PBE0-D3(BJ)/SMD//B3LYP-D4 run on the aqueous cleavage of the Ga-O bond of Ga(OH)F(H2O)-OGa(OH)2(H2O) (a cluster model of Ga2O3) by acid hydrolysis with H3O⁺, 3 further explicit waters, etchant at 1 mol/L, hydrolysis (remark: this method missed its lab check; includes the metal's uptake of water; the metal may hold too few waters; forms with a further bridge, which can be much lower, were left out) finished: relative Gibbs energy of the pre-reactive complex (25 °C, separated reactants as zero) = -12.6 kJ/mol, free energy change from the separate reactants to the Ga-O bond-breaking transition state at 25 °C = 21.9 kJ/mol, ΔG of the product complex vs. separated reactants (25 °C) = -12.2 kJ/mol